Computed values

PdSe₂ [P2₁/c]
functional: r2SCAN+rVV10
average vibrational frequency of the palladium atoms: 146 cm⁻¹
average vibrational frequency of the selenium atoms: 167 cm⁻¹

CoVO₄ [Cmcm]
functional: r2SCAN+U
average vibrational frequency of the cobalt atoms: 329 cm⁻¹
average vibrational frequency of the vanadium atoms: 412 cm⁻¹
average vibrational frequency of the oxygen atoms: 493 cm⁻¹

GaI₃ [P2₁/c]
functional: r2SCAN+rVV10
average vibrational frequency of the gallium atoms: 166 cm⁻¹
average vibrational frequency of the iodine atoms: 76 cm⁻¹

NbSb₃O₈ [Pc]
functional: r²SCAN
average vibrational frequency of the niobium atoms: 253 cm⁻¹
average vibrational frequency of the antimony atoms: 180 cm⁻¹
average vibrational frequency of the oxygen atoms: 431 cm⁻¹

Ca₂SnO₄ [Pbam]
functional: r²SCAN
average vibrational frequency of the calcium atoms: 240 cm⁻¹
average vibrational frequency of the tin atoms: 204 cm⁻¹
average vibrational frequency of the oxygen atoms: 412 cm⁻¹

Ca₂MoO₅ [C2]
functional: r²SCAN
average vibrational frequency of the calcium atoms: 227 cm⁻¹
average vibrational frequency of the molybdenum atoms: 278 cm⁻¹
average vibrational frequency of the oxygen atoms: 426 cm⁻¹

Cs₂V₄O₉ [P4₂/m]
functional: r2SCAN+U
average vibrational frequency of the cesium atoms: 57 cm⁻¹
average vibrational frequency of the vanadium atoms: 362 cm⁻¹
average vibrational frequency of the oxygen atoms: 433 cm⁻¹

Y2FeSbO7 [Imma]
functional: r2SCAN+U
average vibrational frequency of the yttrium atoms: 167 cm⁻¹
average vibrational frequency of the iron atoms: 246 cm⁻¹
average vibrational frequency of the antimony atoms: 252 cm⁻¹
average vibrational frequency of the oxygen atoms: 438 cm⁻¹

Bi₂IrO₆ [Pc]
functional: r²SCAN
mean vibrational frequency: 304 cm⁻¹
Debye temperature from the first moment of the phonon density of states: 584 K
largest gap in the phonon spectrum: 0 cm⁻¹
zero-point vibrational energy: 56.6 meV atom⁻¹
c_v at 298 K: 0.258 kJ/(kg K)

Tl₃NbSe₄ [I-43m]
functional: r2SCAN+rVV10
average vibrational frequency of the thallium atoms: 39 cm⁻¹
average vibrational frequency of the niobium atoms: 220 cm⁻¹
average vibrational frequency of the selenium atoms: 120 cm⁻¹

Sr₂GdMoO₆ [P2₁/c]
functional: r2SCAN+U
average vibrational frequency of the strontium atoms: 128 cm⁻¹
average vibrational frequency of the gadolinium atoms: 145 cm⁻¹
average vibrational frequency of the molybdenum atoms: 252 cm⁻¹
average vibrational frequency of the oxygen atoms: 374 cm⁻¹

Ba3Zr2TiO9 [P-3m1]
functional: r²SCAN
average vibrational frequency of the barium atoms: 105 cm⁻¹
average vibrational frequency of the zirconium atoms: 229 cm⁻¹
average vibrational frequency of the titanium atoms: 286 cm⁻¹
average vibrational frequency of the oxygen atoms: 366 cm⁻¹

P₂TeO₇ [P-1]
functional: r2SCAN+rVV10
average vibrational frequency of the phosphorus atoms: 636 cm⁻¹
average vibrational frequency of the tellurium atoms: 169 cm⁻¹
average vibrational frequency of the oxygen atoms: 508 cm⁻¹

Ba₄LuRe₂O₁₂ [R-3m]
functional: r²SCAN
average vibrational frequency of the barium atoms: 95 cm⁻¹
average vibrational frequency of the lutetium atoms: 144 cm⁻¹
average vibrational frequency of the rhenium atoms: 197 cm⁻¹
average vibrational frequency of the oxygen atoms: 386 cm⁻¹

In₇RhGeO₈ [F-43m]
functional: r²SCAN
average vibrational frequency of the indium atoms: 141 cm⁻¹
average vibrational frequency of the rhodium atoms: 223 cm⁻¹
average vibrational frequency of the germanium atoms: 286 cm⁻¹
average vibrational frequency of the oxygen atoms: 406 cm⁻¹

CaAgAsO4 [Cmcm]
functional: r²SCAN
average vibrational frequency of the silver atoms: 82 cm⁻¹
average vibrational frequency of the calcium atoms: 216 cm⁻¹
average vibrational frequency of the arsenic atoms: 323 cm⁻¹
average vibrational frequency of the oxygen atoms: 433 cm⁻¹

AgIn₃Sb₂Te₂ [P-4m2]
functional: r2SCAN+rVV10
average vibrational frequency of the silver atoms: 79 cm⁻¹
average vibrational frequency of the indium atoms: 113 cm⁻¹
average vibrational frequency of the antimony atoms: 123 cm⁻¹
average vibrational frequency of the tellurium atoms: 106 cm⁻¹

LiMgVO₄ [Cmcm]
functional: r²SCAN
average vibrational frequency of the lithium atoms: 373 cm⁻¹
average vibrational frequency of the magnesium atoms: 299 cm⁻¹
average vibrational frequency of the vanadium atoms: 425 cm⁻¹
average vibrational frequency of the oxygen atoms: 452 cm⁻¹

Lu₃Al₅O₁₂ garnet
functional: r²SCAN
average vibrational frequency of the lutetium atoms: 135 cm⁻¹
average vibrational frequency of the aluminum atoms: 461 cm⁻¹
average vibrational frequency of the oxygen atoms: 492 cm⁻¹

Sc₂VTe₄ [Cm]
functional: r2SCAN+rVV10
mean vibrational frequency: 141 cm⁻¹
Debye temperature from the first moment of the phonon density of states: 270 K
largest gap in the phonon spectrum: 26 cm⁻¹
zero-point vibrational energy: 26.2 meV atom⁻¹
c_v at 298 K: 0.256 kJ/(kg K)

Au₃SnP₇ [P2₁/m]
functional: r²SCAN
average vibrational frequency of the gold atoms: 76 cm⁻¹
average vibrational frequency of the tin atoms: 126 cm⁻¹
average vibrational frequency of the phosphorus atoms: 316 cm⁻¹

LaGeBO₅ [P3₁]
functional: r²SCAN
average vibrational frequency of the lanthanum atoms: 130 cm⁻¹
average vibrational frequency of the germanium atoms: 306 cm⁻¹
average vibrational frequency of the boron atoms: 818 cm⁻¹
average vibrational frequency of the oxygen atoms: 491 cm⁻¹

YPS₄ [P-1]
functional: r2SCAN+rVV10
average vibrational frequency of the yttrium atoms: 140 cm⁻¹
average vibrational frequency of the phosphorus atoms: 411 cm⁻¹
average vibrational frequency of the sulfur atoms: 251 cm⁻¹

LaSF [P4/nmm]
functional: r²SCAN
average vibrational frequency of the lanthanum atoms: 122 cm⁻¹
average vibrational frequency of the sulfur atoms: 225 cm⁻¹
average vibrational frequency of the fluorine atoms: 247 cm⁻¹